{"formula": "Fe2YSi2", "sg": "I4/mmm, no. 139", "xc": "r2SCAN+rVV10", "imaginary part of the interband dielectric function averaged over 800–2500 nm": 27.2, "mean absorption cross section per unit volume of a small sphere in water at wavelengths from 700 to 1350 nm [μm² per μm³]": 6.8, "mean absorption cross section per unit volume of a small sphere in water at wavelengths from 400 to 700 nm [μm² per μm³]": 17.1}
{"formula": "Sc2PtGe", "sg": "P21/m", "xc": "r2SCAN meta-GGA", "imaginary part of the interband dielectric function averaged over 800–2500 nm": 32.2, "mean absorption cross section per unit volume of a small sphere in water at wavelengths from 700 to 1350 nm [μm² per μm³]": 4.3, "mean absorption cross section per unit volume of a small sphere in water at wavelengths from 400 to 700 nm [μm² per μm³]": 17.7}
{"formula": "Ta3HfSi2", "sg": "Fmm2, no. 42", "xc": "r2SCAN meta-GGA", "imaginary part of the interband dielectric function averaged over 800–2500 nm": 28.5, "mean absorption cross section per unit volume of a small sphere in water at wavelengths from 700 to 1350 nm [μm² per μm³]": 5.5, "mean absorption cross section per unit volume of a small sphere in water at wavelengths from 400 to 700 nm [μm² per μm³]": 11.7}
{"formula": "PtGe2", "sg": "Pnnm, no. 58", "xc": "r2SCAN meta-GGA", "imaginary part of the interband dielectric function averaged over 800–2500 nm": 22.4, "mean absorption cross section per unit volume of a small sphere in water at wavelengths from 700 to 1350 nm [μm² per μm³]": 6.8, "mean absorption cross section per unit volume of a small sphere in water at wavelengths from 400 to 700 nm [μm² per μm³]": 8.0}
{"formula": "α′-CoFe", "xc": "r2SCAN meta-GGA", "imaginary part of the interband dielectric function averaged over 800–2500 nm": 12.2, "mean absorption cross section per unit volume of a small sphere in water at wavelengths from 700 to 1350 nm [μm² per μm³]": 6.44, "mean absorption cross section per unit volume of a small sphere in water at wavelengths from 400 to 700 nm [μm² per μm³]": 13.3}
{"formula": "Sc4PSe3", "sg": "Cmmm, no. 65", "xc": "r2SCAN meta-GGA", "imaginary part of the interband dielectric function averaged over 800–2500 nm": 14.2, "mean absorption cross section per unit volume of a small sphere in water at wavelengths from 700 to 1350 nm [μm² per μm³]": 16.2, "mean absorption cross section per unit volume of a small sphere in water at wavelengths from 400 to 700 nm [μm² per μm³]": 19.2}
{"formula": "Pd5Te2", "sg": "C2/m, no. 12", "xc": "r2SCAN meta-GGA", "imaginary part of the interband dielectric function averaged over 800–2500 nm": 38.5, "mean absorption cross section per unit volume of a small sphere in water at wavelengths from 700 to 1350 nm [μm² per μm³]": 5.8, "mean absorption cross section per unit volume of a small sphere in water at wavelengths from 400 to 700 nm [μm² per μm³]": 18.6}
{"formula": "Co5Fe", "sg": "Cmmm, no. 65", "xc": "r2SCAN meta-GGA", "imaginary part of the interband dielectric function averaged over 800–2500 nm": 29.9, "mean absorption cross section per unit volume of a small sphere in water at wavelengths from 700 to 1350 nm [μm² per μm³]": 4.4, "mean absorption cross section per unit volume of a small sphere in water at wavelengths from 400 to 700 nm [μm² per μm³]": 14.2}